crystal  space group  method  remark  result  experiment
trigonal CuIn₂Ni₂Sn  P3m1  PBEsol  -  crystallographic density Dx 8.359 g cm⁻³; average nearest-neighbor distance 2.525 Å; lattice parameter a 4.076 Å; lattice constant c 7.309 Å; average nearest-neighbor distance at the 14-coordinate Sn site 3.185 Å  -
wurtz-stannite Cu₂FeSe₄Si  -  PBEsol  not the ground state  crystallographic density Dx 5.339 g cm⁻³; average nearest-neighbor distance 2.340 Å; lattice parameter a 7.705 Å; lattice parameter b 6.655 Å; lattice constant c 6.392 Å; average nearest-neighbor distance at the 4-coordinate Fe site 2.398 Å  -
orthorhombic Al₃Co₃MoW  Pmm2  r²SCAN  -  crystallographic density Dx 8.368 g cm⁻³; average nearest-neighbor distance 2.487 Å; lattice parameter a 2.879 Å; lattice parameter b 4.342 Å; lattice constant c 8.534 Å; average nearest-neighbor distance at the 14-coordinate W site 2.757 Å  -
orthorhombic Mo₃Nb  Cmcm  r²SCAN  -  crystallographic density Dx 9.771 g cm⁻³; average nearest-neighbor distance 2.748 Å; lattice parameter a 6.377 Å; lattice parameter b 8.996 Å; lattice constant c 4.512 Å; average nearest-neighbor distance at the 8-coordinate Mo site 2.758 Å  -
orthorhombic BeMg₃SeTe₃  Amm2  PBEsol  -  crystallographic density Dx 3.950 g cm⁻³; average nearest-neighbor distance 2.512 Å; lattice parameter a 4.277 Å; lattice parameter b 8.658 Å; lattice constant c 12.35 Å; average nearest-neighbor distance at the 4-coordinate Mg site 2.705 Å  -
tetragonal Ni₄Rh  I4/m  r²SCAN  -  crystallographic density Dx 9.900 g cm⁻³; average nearest-neighbor distance 2.484 Å; lattice parameter a 5.645 Å; lattice constant c 3.554 Å; average nearest-neighbor distance at the 12-coordinate Ni site 2.519 Å  -
AuSnBi  C2  r²SCAN  -  crystallographic density Dx 10.68 g cm⁻³; average nearest-neighbor distance 2.792 Å; lattice parameter a 6.822 Å; lattice parameter b 7.172 Å; lattice constant c 7.411 Å; conventional unit cell angle β 115.9 °  -
trigonal AgAuIn₂  P3m1  PBEsol  -  crystallographic density Dx 10.74 g cm⁻³; average nearest-neighbor distance 2.841 Å; lattice parameter a 3.231 Å; lattice constant c 9.140 Å; average nearest-neighbor distance at the 6-coordinate Ag site 2.856 Å  -
triclinic InLi₇  P1̄  r²SCAN  -  crystallographic density Dx 1.753 g cm⁻³; average nearest-neighbor distance 2.887 Å; lattice parameter a 5.184 Å; lattice parameter b 5.249 Å; lattice constant c 5.991 Å; average nearest-neighbor distance at the 12-coordinate In site 2.972 Å  -
tetragonal AgAlIn₂La  I4̄m2  r²SCAN  -  crystallographic density Dx 6.910 g cm⁻³; average nearest-neighbor distance 2.901 Å; lattice parameter a 4.520 Å; lattice constant c 11.84 Å; average nearest-neighbor distance at the 5-coordinate In site 2.758 Å  -
rhombohedral CaH₆Ti  R3̄  PBEsol  -  crystallographic density Dx 1.927 g cm⁻³; average nearest-neighbor distance 1.854 Å; lattice parameter a 4.224 Å; lattice constant c 15.72 Å; average H-site bond length (first coordination sphere) 1.808 Å  -
trigonal GeS₇Sn₃Te  P3m1  r²SCAN+rVV10  -  crystallographic density Dx 4.665 g cm⁻³; average nearest-neighbor distance 2.573 Å; lattice parameter a 3.647 Å; lattice constant c 24.13 Å; average nearest-neighbor distance at the 6-coordinate Ge site 2.486 Å  -
Ca2MgPd4Ga3  P-4m2  r²SCAN  -  crystallographic density Dx 6.473 g cm⁻³; average nearest-neighbor distance 2.666 Å; lattice parameter a 4.102 Å; lattice constant c 11.27 Å; average Pd-site bond length (first coordination sphere) 2.571 Å  -
CoCu5  P2/m  PBEsol  -  crystallographic density Dx 9.360 g cm⁻³; average nearest-neighbor distance 2.471 Å; lattice parameter a 4.378 Å; lattice parameter b 2.471 Å; lattice constant c 6.176 Å; conventional unit cell angle β 90.37 °  -
hcp cobalt metal  -  PBEsol  -  crystallographic density Dx 9.467 g cm⁻³; average nearest-neighbor distance 2.435 Å; lattice parameter a 2.455 Å; lattice constant c 3.961 Å; average nearest-neighbor distance at the 12-coordinate Co site 2.445 Å  density 8.8 g/cm³ (hcp, 298 K), a = 2.51, c = 4.07 Å (hcp)
CrTa4NbSi6  P2/m  r²SCAN  -  crystallographic density Dx 8.602 g cm⁻³; average nearest-neighbor distance 2.517 Å; lattice parameter b 3.633 Å; lattice constant c 8.883 Å; average nearest-neighbor distance at the 6-coordinate Si site 2.556 Å  -